Calculated properties

methylated amorphous SiO2 (a model of SiOCH), with 2.8 Si-CH3 and 1.4 OH per nm², carrying the product of O-H* + Ru(cymene)(chd) → O-Ru(cymene)(chd·H)*, reaction Ru(cymene)(chd·H)* + H2 → RuH(cymene)(chd·H)* + H* (with that H on an atom that held the fragment), in-plane cell area 1.45 nm², pressure of the gas 10 Pa
functional: transition-state theory on HSE06-D3(BJ)//r2SCAN+rVV10
remark: not checked against measurements; a by-product's leaving isn't counted; a lower path may exist; a product has no bond to the surface, and might desorb; one patch of a glass that a learned potential made; other bonds change too; the product can fall back, so it assumes a further step that takes 1 s; the slab may have a lower form; with estimated vibrations
log10 of the net rate per site in s⁻¹, ignoring competing reactions (150 °C): -8.8
log10 of the net rate per site in s⁻¹, ignoring competing reactions (250 °C): -6.4
log10 of the net rate per site in s⁻¹, ignoring competing reactions (350 °C): -5.1
log10 of the net rate per site in s⁻¹, ignoring competing reactions (450 °C): -5.6

amorphous Si<sub>3</sub>N<sub>4</sub> film surface with NH<sub>2</sub> and NH site densities of 4.3 and 4.3 nm⁻², respectively, reaction N-H* + TiCl4 → N-TiCl3* + HCl at a full inhibitor layer of acetic acid (bound by AcOH + NH2* → C2H3O2* + NH3; 4.3 per nm²), in-plane cell area 1.16 nm², pressure of the gas 10 Pa
functional: transition-state theory on rev-vdW-DF2//r2SCAN+rVV10
remark: not checked against measurements; its edge-sharing tetrahedra may be unusually reactive; one patch of a glass that a learned potential made; the slab has a lower form; with estimated vibrations
log10 of the net rate per site in s⁻¹, ignoring competing reactions (150 °C): -5.8
log10 of the net rate per site in s⁻¹, ignoring competing reactions (250 °C): -4.8
log10 of the net rate per site in s⁻¹, ignoring competing reactions (350 °C): -4.1